{"formula": "orthorhombic NbTaSi2", "sg": "Pmm2, orthorhombic", "case": "ε_[001] = -2%, uniaxial", "xc": "PBEsol", "density of states within about 0.2 eV of the Fermi energy [states/eV per atom]": 0.382, "⟨vF⟩ [10⁵ m/s]": 6.999, "energy difference ΔE with respect to the unstrained lattice [meV atom⁻¹]": 3.350, "applied uniaxial stress (σ > 0 for tension) [GPa]": -3.459}